Q: What does r²SCAN give for orthorhombic ordered Ge₀.₂Si₀.₈C [Imm2, #44] (remark: doubtful)?
A: The direction-averaged hole mass m_h (harmonic mean) is 0.521 m_0.

Q: What does GGA-PBEsol give for cubic LiScAuAl [F-43m, #216]?
A: The direction-averaged hole mass m_h (harmonic mean) is 0.426 m_0, the Hill-averaged shear modulus G_H is 62.71 GPa, the Young's modulus (Voigt–Reuss–Hill average) is 155.4 GPa, the elastic stiffness c11 is 147.9 GPa and the elastic stiffness c12 is 75.28 GPa.

Q: What does r2SCAN+rVV10 give for orthorhombic Ga₅NP₄ [Imm2, #44]?
A: The direction-averaged hole mass m_h (harmonic mean) is 0.337 m_0.

Q: What does AK13 give for tetragonal Ba₄Hf₃PbO₁₂ [P4/mmm, #123]?
A: The direction-averaged hole mass m_h (harmonic mean) is 0.646 m_0.

Q: What does GGA-PBEsol give for Zn2CdTe3 [Cmc21]?
A: The direction-averaged hole mass m_h (harmonic mean) is 0.204 m_0, the Hill-averaged shear modulus G_H is 19.70 GPa, the Young's modulus (Voigt–Reuss–Hill average) is 51.83 GPa, the Voigt-Reuss-Hill Poisson ratio ν_VRH is 0.316 and the polycrystalline longitudinal sound velocity is 3.548 km/s.

Q: What does LDA give for cubic KAgRbIrH₆ [F-43m, #216] (remark: doubtful)?
A: The direction-averaged hole mass m_h (harmonic mean) is 0.679 m_0.

Q: What does r²SCAN give for tetragonal CsRbGeBr₃Cl [I4mm, #107]?
A: The direction-averaged hole mass m_h (harmonic mean) is 0.157 m_0 and the frequency of the highest optical mode at Γ in the computed cell is 157.5 cm^-1.

Task: estimate the TM result for orthorhombic K₂TiO₃ [Imm2, #44].
Answer: direction-averaged hole mass m_h (harmonic mean) 2.530 m_0

Q: What does PBEsol+U give for tetragonal KLi₄CuO₂Se [P4/mmm, #123] (remark: doubtful)?
A: The direction-averaged hole mass m_h (harmonic mean) is 0.589 m_0.

Task: estimate the LAK result for cubic Cs₂KIrBr₆ [Fm-3m, #225].
Answer: direction-averaged hole mass m_h (harmonic mean) 2.816 m_0

Task: estimate the r²SCAN result for monoclinic Al₃GaSe₂S₂ [Pm, #6].
Answer: direction-averaged hole mass m_h (harmonic mean) 0.573 m_0

Q: What does r²SCAN give for tetragonal AgIn₂PSe₂ [I-4m2, #119]?
A: The direction-averaged hole mass m_h (harmonic mean) is 0.143 m_0.